Calculated properties

orthorhombic La2W2N5H in Amm2, orthorhombic by r2SCAN → K_0 206 GPa
monoclinic Zn5In2S8 in P2, monoclinic by r2SCAN → volume per atom 22 Å³ per atom
trigonal InSb4Te7 in P-3m1, trigonal by G₀W₀@r2SCAN → G0W0 band narrowing at the Fermi level (r2SCAN starting point) -5 %, occupied band width W_occ (G0W0 starting from r²SCAN) 6.19 eV, quasiparticle renormalization factor Z at E_F from G₀W₀ on top of r²SCAN 0.735
Mn2Fe21B6 in Fm-3m by r2SCAN (remark: the magnetic order is undecided) → magnetic moment 1.5 μB/atom
monoclinic MnIr2 in Cm, monoclinic by r2SCAN → magnetic moment 0.0 μB/atom
orthorhombic CaSeO3 (calcium selenite) in Pnma, orthorhombic by r2SCAN → magnetic moment 0.0 μB/atom
rhombohedral Hf5BN4 in R-3m, rhombohedral by r2SCAN → lowest principal value of ρ_e-ph at 300 K from the r2SCAN functional 25.11 uOhm cm, r2SCAN electrical resistivity anisotropy ratio (max/min) 1.42, phonon-limited resistivity at 77 K from the Ziman formula (r2SCAN) 3.71 uOhm cm, phonon-limited (1/ρ)(dρ/dT) at T = 300 K from r2SCAN 0.413 % per K, electron transport lifetime τ_tr at 300 K (Drude model, r2SCAN) 5.3 fs, r2SCAN plasma frequency 5.74 eV
hexagonal Hf5GaSn3 in P63/mcm, hexagonal by PBEsol → ρ 12.05 g/cm^3, ΔE vs. competing phases -58 meV per atom, density of states at the Fermi level 0.58 per eV per atom
orthorhombic AgPbI3(061) surface in Cmc21, orthorhombic by r2SCAN+rVV10 → surface formation energy 0.2 J m-2
CuAl2AsSe2 in I-4m2 by HSE06 → volume per atom 22 Å³ per atom
orthorhombic Ca2Au3Ga2 in Cmcm, orthorhombic by r2SCAN, for the best-conducting or the mean polarisation (remark: above a zero of ε1 at 2.15 eV that is too damped to count) → ħω_p of the lowest plasmon (most conductive polarisation or polarisation average) 11.96 eV
tetragonal Zr2Co2Pb in P4/mbm, tetragonal, no spin by r2SCAN → ρ 9.78 g/cm^3, atomisation energy per atom 4.88 eV atom⁻¹, density of states at the Fermi level 0.621 per eV per atom
tetragonal Nb2Si in I4/mcm, tetragonal by r2SCAN, for the best-conducting or the mean polarisation (remark: above a zero of ε1 at 1.54 eV that is too damped to count) → ħω_p of the lowest plasmon (most conductive polarisation or polarisation average) 20.59 eV
triclinic Co2As2O5 in P-1, triclinic by r2SCAN+U (remark: without scattering by spins) → κ_ph,a (300 K, r2SCAN+U BTE) 2.88 W/(m K), b-axis κ_L at 300 K from the phonon BTE with r2SCAN+U 1.51 W/(m K), c-axis lattice thermal conductivity at 300 K from the Boltzmann transport equation with r2SCAN+U 1.62 W/(m K), largest principal value of the r2SCAN+U BTE lattice thermal conductivity tensor at 300 K 2.88 W/(m K), average lattice thermal conductivity of the isotopically pure crystal at 300 K (BTE, r2SCAN+U) 2.11 W/(m K)
orthorhombic Na3Hg4Tl2 in Cccm, orthorhombic by phonons alone in r2SCAN, at 300 K → electron λ_mfp (300 K, r2SCAN) 8.0 nm
monoclinic Pb2P3O10 in Cm, monoclinic by r2SCAN → magnetic moment 0.0 μB/atom